## Re2BiO6 in C2/c, #15
r2SCAN meta-GGA results
volume: 12.2 Å³ per atom

## Ta2Sb3Se2S2 in P-1, #2
r2SCAN+D4 results
largest atomic moment: 0.29 μB
magnetisation: 0.00 T
size of the spin polarisation at Fermi level: 0.00 %
lead of parallel spins over the best other order: -21 meV per magnetic atom

## Hg34Cd2O35(O3) in C2
HSE06 hybrid DFT results
magnetic moment: 0.00 μB per atom

## SrBeF4 in Pnma, (111) surface
r2SCAN meta-GGA results
surface energy: 0.57 J/m²